Calculated properties

[DFT (r2SCAN)] Na6MgCl8 (space group Fm-3m): shear modulus = 15 GPa, Young's modulus = 37 GPa
[DFT (r2SCAN)] Hf6Fe5Cu (space group Immm): net moment = 0.0 μB/atom
[DFT (r2SCAN)] Pt3In2 (space group P63/mmc), (10-12)-oriented surface: surface energy = 1.3 J/m2
[DFT (r2SCAN)] Mn6AlGe (space group C2/m): shear modulus = 58 GPa, Young's modulus = 139 GPa
[DFT (r2SCAN)] BaCu4S4 (space group I4/m): bulk modulus = 77 GPa
[the RPA on formation and cohesion (on r²SCAN's orbitals)] Cu2GaS3 (space group Cc): cohesive energy by the RPA = 3.47 eV per atom, formation energy by the RPA = -0.56 eV per atom
[the RPA on the volume (on r²SCAN's orbitals)] BaAgSF (space group P4/nmm): volume by the RPA = 20.86 Å³ per atom
[DFT (r2SCAN)] Y2Cl3 (space group C2/m): volume = 26 Å³/atom